Computed values

HSE06 run on Al vacancy near the interface of a Si3N4 layer on the polar faces of Al0.25Ga0.75N, Al0.25Ga0.75N (000-1) N-face against Si3N4, interface 2, 1.4 Å into Al0.25Ga0.75N, site bonded to 4 N (remark: one site in one model; a metastable level; includes a wider rearrangement of the stack; this method missed its lab check) finished: (+2/+1) charge transition level above the a-Si3N4 VBM = 0.75 eV, energy from the +2/+1 transition level up to the amorphous Si3N4 CBM = 3.69 eV